| compound | symmetry | system | functional | remark | result |
|---|---|---|---|---|---|
| In2GaP3 | Imm2 | +0.75% uniaxial strain along [100] | GW (G0W0@PBEsol) | - | calculated Eg (direct) 1.666 eV |
| C₅WZr₄ | R3̄m, No. 166 | +3% uniaxial strain along [0001], other dimensions held | MACE-MPA-0 (machine-learned potential) | - | strain energy 17.95 meV per atom; applied uniaxial stress (σ > 0 for tension) 14.48 GPa |
| Hf₂I₃P₃ | Pm, No. 6 | +2% biaxial strain in the (001) plane | SCAN | - | calculated Eg (direct) 0.464 eV |
| B₂NP | P3m1, No. 156 | +1% uniaxial strain along [0001] | DFT (PBEsol) | - | length of lattice vector a 2.872 Å; unit-cell parameter c 4.901 Å; density 3.158 g/cm³; average nearest-neighbor distance 1.695 Å; min. P–1NN distance 1.847 Å; longest P–neighbour distance in the first coordination sphere 1.995 Å |
| SrLaAuSi3 | Amm2 | - | PET-MAD-S 1.6 (machine-learned potential) | - | ΔHf -0.73 eV/atom |
| ordered Ta₀.₇₅Nb₀.₂₅S₁.₇₅Se₀.₂₅ | P3m1, No. 156 | - | LDA+SOC | doubtful | electronic density of states near the Fermi level (within about 0.4 eV) 0.651 states/eV per atom |
| ordered InSe₀.₇₅S₀.₂₅ | - | 2D sheet, +4% biaxial strain in its plane | DFT (PBE) | - | average in-plane stress (tensile positive) 2.180 N/m |
| Ge₄HfO₁₆Si₂Sn | Cm, No. 8 | - | r2SCAN meta-GGA | - | calculated Eg (direct) 2.897 eV |
| AsGa₅InP₅ | P3m1, No. 156 | +2% uniaxial strain along [0001], other dimensions held | revPBE | - | calculated Eg (direct) 0.453 eV |
| ordered InP₀.₅As₀.₅ | P4̄m2, No. 115 | at 2 GPa | DFT (PBE) | without LO-TO splitting | ω_max(Γ) 296 cm⁻¹ |
| Mg3CdO4 | Pm-3m | at 1.5 GPa | DFT (PBEsol) | - | low-frequency dielectric constant 17.5 |
| PbTeO₃ (lead tellurite) | P2₁/m, No. 11 | +1% uniaxial strain along [010] | r2SCAN meta-GGA | - | harmonic mean of the directional hole effective masses 2.207 m_e; strain energy 0.249 meV per atom; applied uniaxial stress (σ > 0 for tension) 0.676 GPa |
| SeTeZr | P6₃mc, No. 186 | - | PBE+D3(BJ) | - | lowest q = 0 optical phonon frequency ν_opt (minus sign if imaginary) 18.52 cm⁻¹ |
| YSc6InN8 | Cmmm | - | DFT (PBE) | - | average electron effective mass 0.27 m_e |
| PbSnZn₂ | Pm, No. 6 | - | DFT (PBE) | - | electronic density of states near the Fermi level (within about 0.2 eV) 0.403 states/eV per atom; mean carrier speed at the Fermi energy 11.08 10⁵ m/s |
| O₈Ti₃V | P2/m, No. 10 | - | HSE06 hybrid DFT | - | largest local magnetic moment (spin contribution) 0.927 μ_B |